Simulation summary

gaseous ZrCl(NH2)⁺, doublet, cation of: amidochlorozirconium | ωB97X-D3(BJ) | net atomic charge of zirconium in the Hirshfeld scheme: 1.07 e | net atomic charge of chlorine in the Hirshfeld scheme: -0.07 e | total Hirshfeld charge of the coordinated NH2 group: 0.00 e | spin population (Hirshfeld) of the zirconium atom: 0.98 | spin population (Hirshfeld) of the chlorine atom: 0.02 | Hirshfeld Nα − Nβ for the amido ligand: 0.00
gaseous ZrH2Cl, name: chlorodihydridozirconium | ωB97X-D3(BJ) (remark: a structure keeps a stray imaginary mode) | net atomic charge of zirconium in the Hirshfeld scheme: 0.60 e | net charge on each H atom from Hirshfeld population analysis: -0.20 e | net atomic charge of chlorine in the Hirshfeld scheme: -0.21 e | spin population (Hirshfeld) of the zirconium atom: 0.98 | unpaired spin population on each hydrogen from Hirshfeld analysis: 0.00 | spin population (Hirshfeld) of the chlorine atom: 0.02
gaseous ZrF3Cl, name: chlorotrifluorozirconium | ωB97X-D3(BJ) | net atomic charge of zirconium in the Hirshfeld scheme: 0.96 e | net charge on each F atom from Hirshfeld population analysis: -0.26 e | net atomic charge of chlorine in the Hirshfeld scheme: -0.19 e
gaseous ZrO(OH)2⁺, doublet, cation of: dihydroxooxozirconium | ωB97X-D3(BJ) | net atomic charge of zirconium in the Hirshfeld scheme: 1.31 e | q_Hirshfeld(terminal O on central Zr): -0.16 e | Hirshfeld charge per hydroxo ligand: -0.08 e | spin population (Hirshfeld) of the zirconium atom: 0.03 | Hirshfeld Nα − Nβ for the terminal O on the central Zr: 0.93 | sum of the O and H Hirshfeld spin populations in each hydroxo ligand: 0.02
gaseous ZrCl2Br2⁺, doublet, cation of: dibromodichlorozirconium | ωB97X-D3(BJ) | net atomic charge of zirconium in the Hirshfeld scheme: 0.75 e | net charge on each Cl atom from Hirshfeld population analysis: -0.04 e | net charge on each Br atom from Hirshfeld population analysis: 0.17 e | spin population (Hirshfeld) of the zirconium atom: -0.01 | unpaired spin population on each chlorine from Hirshfeld analysis: 0.00 | unpaired spin population on each bromine from Hirshfeld analysis: 0.50
gaseous ZrCl3(NH2)⁺, doublet, cation of: amidotrichlorozirconium | ωB97X-D3(BJ) | net atomic charge of zirconium in the Hirshfeld scheme: 0.80 e | net charge on each Cl atom from Hirshfeld population analysis: -0.06 e | total Hirshfeld charge of the coordinated NH2 group: 0.40 e | spin population (Hirshfeld) of the zirconium atom: 0.03 | unpaired spin population on each chlorine from Hirshfeld analysis: 0.03 | Hirshfeld Nα − Nβ for the amido ligand: 0.93
gaseous ZrCl2(OH)⁻, singlet, anion of: dichloro(hydroxo)zirconium | ωB97X-D3(BJ) | net atomic charge of zirconium in the Hirshfeld scheme: 0.01 e | net charge on each Cl atom from Hirshfeld population analysis: -0.35 e | net Hirshfeld charge of the hydroxide ligand: -0.30 e
gaseous Zr(NEtMe)3, name: tris(ethylmethylamido)zirconium | ωB97X-D3(BJ) | net atomic charge of zirconium in the Hirshfeld scheme: 0.44 e | least positive Hirshfeld charge on one ethylmethylamido ligand: -0.15 e | most positive Hirshfeld charge on one ethylmethylamido ligand: -0.14 e | spin population (Hirshfeld) of the zirconium atom: 0.86 | Hirshfeld spin population on each ethylmethylamido ligand: 0.04
gaseous Zr(OEt)⁻, triplet, anion of: ethoxozirconium | ωB97X-D3(BJ) | net atomic charge of zirconium in the Hirshfeld scheme: -0.63 e | net Hirshfeld charge on the ethoxide ligand: -0.37 e | spin population (Hirshfeld) of the zirconium atom: 1.97 | Hirshfeld spin on the OEt group: 0.03
gaseous Zr(NCO)4⁻, doublet, anion of: tetrakis(isocyanato)zirconium | ωB97X-D3(BJ) | net atomic charge of zirconium in the Hirshfeld scheme: 0.75 e | Hirshfeld charge on each isocyanato ligand: -0.44 e | spin population (Hirshfeld) of the zirconium atom: 0.79 | Hirshfeld spin population on each isocyanato ligand: 0.05
gaseous ZrF4(C2H4)⁺, doublet, in loosely held pieces, cation of: (ethylene)tetrafluorozirconium | ωB97X-D3(BJ) | net atomic charge of zirconium in the Hirshfeld scheme: 1.13 e | lowest Hirshfeld (stockholder) charge at any one fluorine centre: -0.23 e | highest net charge on an individual fluorine atom from Hirshfeld population analysis: -0.19 e | spin population (Hirshfeld) of the zirconium atom: 0.01 | lowest integrated spin density on a single F atom (Hirshfeld partitioning): 0.00 | maximum Hirshfeld Nα − Nβ on one F atom: 0.08
gaseous Zr(SH)3⁻, singlet, rearranged, anion of: tris(sulfanyl)zirconium | ωB97X-D3(BJ) | net atomic charge of zirconium in the Hirshfeld scheme: 0.32 e